Simulation summary

[binary-encounter-Bethe (BEB) theory on G0W0 levels//ωB97X-D3(BJ)] gaseous Si(CH2Ph)F3, name: (benzyl)trifluorosilane (remark: not checked against measurements): total cross section for ionization by electron impact at 10 eV = 0.222 Å², total cross section for ionization by electron impact at 12 eV = 0.878 Å², total cross section for ionization by electron impact at 15 eV = 2.44 Å², total cross section for ionization by electron impact at 20 eV = 6.41 Å², total cross section for ionization by electron impact at 30 eV = 13.3 Å², total cross section for ionization by electron impact at 50 eV = 19.5 Å²